Calculated properties

compound; system; theory; remark; result
Si-O bond breaking by HF(aq) together with H3O⁺(aq) in a cluster model of HSQ (SiH3-OSiH3); 3 more waters included explicitly, 1 mol dm⁻³ etchant with its components already associated, proceeds associatively; LC-ωPBE-D3(BJ)/SMD//B3LYP-D4; this method missed its lab check; "ΔG‡(25 °C, largest rise from reactants or any earlier minimum) 55.8 kJ/mol; log10 of the Eyring rate constant per bond (s⁻¹) at 25 °C and 1 M preassociated etchant 3.0"
aqueous cleavage of the Si-F bond of Si(SiH3)3-F (a cluster model of silicon after a halogen's etch) by water (helped by NH4⁺); direct reaction in 1 M etchant without forming an adduct, 3 extra explicit solvent waters; LC-ωPBE-D3(BJ)/SMD//B3LYP-D4; this method missed its lab check; "ΔG‡(25 °C, largest rise from reactants or any earlier minimum) 76.0 kJ/mol; log10 of the per-bond transition state theory rate in s⁻¹ at 25 °C in 1 M etchant -0.5"
cleavage of the Si–O bond by H3PO4 in water for the SiF3-OSi(OSiH3)3 cluster model of SiO2; 1 M etchant, 3 more waters treated explicitly, associative channel, distinct from the lowest-lying path found; ωB97M-V/C-PCM//B3LYP-D4; this method missed its lab check; ΔG‡(25 °C, largest rise from reactants or any earlier minimum) 61.3 kJ/mol
aqueous cleavage of the Si-N bond of Si(NH2)3-NH2 (a cluster model of silicon nitride) by water (helped by acetic acid); 1 M etchant, 3 more waters treated explicitly, associative channel, distinct from the lowest-lying path found; ωB97M-V/C-PCM//B3LYP-D4; "this method missed its lab check; ωB97M-V's Si-N barriers are far below those from measured etch rates"; ΔG‡(25 °C, largest rise from reactants or any earlier minimum) 47.9 kJ/mol
OH⁻-induced splitting of Ga(OH)2(H2O)-AsH2 (GaAs model cluster) at its Ga–As bond under aqueous conditions; 2 further explicit waters, etchant at 1 mol/L, an alternative to the lowest path found, hydrolysis; ωB97M-V/SMD//B3LYP-D4; "this method missed its lab check; the metal has fewer neighbors than in many solids, so may react far more easily than its film; the metal may hold too few waters; ωB97M-V's barriers on metals are below measured ones"; ΔG‡(25 °C, largest rise from reactants or any earlier minimum) 119.0 kJ/mol
Si–O bond-breaking reaction of H3PO4 with the zirconium silicate cluster Si(OH)3-OZr(OH)3 in water; 1 M etchant, 3 more waters treated explicitly, associative channel; ωB97M-V/SMD//B3LYP-D4; "this method missed its lab check; the metal has fewer neighbors than in many solids, so may react far more easily than its film; the metal may hold too few waters; forms with a further bridge, which can be much lower, were left out"; "ΔG‡(25 °C, largest rise from reactants or any earlier minimum) 68.7 kJ/mol; log10 of the per-bond transition state theory rate in s⁻¹ at 25 °C in 1 M etchant 0.8"
water-induced splitting of the Si–N linkage of Si(NH2)F2-NHSiH3 (a molecular model of silicon nitride) in aqueous media; associative pathway in pure water, 3 extra explicit H2O; r²SCAN-D4/SMD//B3LYP-D4; "this method missed its lab check; probably overstates the barrier, as another protonated group would leave first; another path, with a much lower barrier, may be taken instead; ωB97M-V's Si-N barriers are far below those from measured etch rates"; "ΔG‡(25 °C, largest rise from reactants or any earlier minimum) 46.0 kJ/mol; log₁₀(k_TST/s⁻¹) per bond (pure H₂O, 25 °C) 4.7"
Hf–N bond-breaking step in wet etching of surface-oxidized hafnium nitride by aqueous H2O2 (Hf(OH)3-NH2 cluster, no O–O scission); 3 additional explicit water molecules, 1 M etchant, pathway in which the metal first binds the incoming group; ωB97M-V/SMD//B3LYP-D4; "this method missed its lab check; the metal has fewer neighbors than in many solids, so may react far more easily than its film; the metal may hold too few waters; ωB97M-V's barriers on metals are below measured ones"; "ΔG‡(25 °C, largest rise from reactants or any earlier minimum) 51.0 kJ/mol; log10 of the per-bond transition state theory rate in s⁻¹ at 25 °C in 1 M etchant 3.9"
wet-chemical oxidation of SiGe by aqueous peracetic acid as modeled at the Si-H bond of the Si(GeH3)2F-H cluster; extra explicit H2O: 3, etchant: 1 mol/L, reaction type: multistep oxidation; ωB97M-V/C-PCM//B3LYP-D4; this method missed its lab check; "ΔG‡(25 °C, largest rise from reactants or any earlier minimum) 97.0 kJ/mol; log10 of the per-bond transition state theory rate in s⁻¹ at 25 °C in 1 M etchant -4.2"
aqueous cleavage of the Si-O bond of Si(CH3)3-OSi(OH)3 (a cluster model of a silylated oxide or low-k film) by HF with HCl; 3 additional explicit water molecules, 1 M preassociated etchant, direct pathway without adduct formation; PBE0-D3(BJ)/SMD//B3LYP-D4; this method missed its lab check; "ΔG‡(25 °C, largest rise from reactants or any earlier minimum) 98.1 kJ/mol; log10 of the Eyring rate constant per bond (s⁻¹) at 25 °C and 1 M preassociated etchant -4.4"
rupture of the Si–N linkage of Si(NHSiH3)2(NH2)–NH2 (a molecular model of silicon nitride) by HF and H3O⁺ acting together in water; 3 more waters included explicitly, 1 mol dm⁻³ etchant with its components already associated, proceeds associatively; ωB97M-V/SMD//B3LYP-D4; "this method missed its lab check; rough, as its top isn't a saddle; ωB97M-V's Si-N barriers are far below those from measured etch rates"; "ΔG‡(25 °C, largest rise from reactants or any earlier minimum) 37.7 kJ/mol; log10 of the Eyring rate constant per bond (s⁻¹) at 25 °C and 1 M preassociated etchant 6.2"
aqueous cleavage of the Si-Si bond of SiH2(OH)-SiH2PH2 (a cluster model of phosphorus-doped silicon) by F⁻; 1 M etchant, 3 more waters treated explicitly, associative channel; r²SCAN-D4/SMD//B3LYP-D4; this method missed its lab check; "ΔG‡(25 °C, largest rise from reactants or any earlier minimum) 49.6 kJ/mol; log10 of the per-bond transition state theory rate in s⁻¹ at 25 °C in 1 M etchant 4.1"